First-principles data

rev-vdW-DF2 run on VNiP in P-62m, Cu substituting for Ni, 1 in 9 (remark: doubtful: it includes the strain energy of another functional's geometry) finished: substitution energy = 1.15 eV
HSE06 hybrid DFT run on Pt2In3 in P-3m1, No. 164, Na_In (6-fold site), 1/18 substitution (remark: doubtful: it includes the strain energy of another functional's geometry) finished: substitution energy = 0.54 eV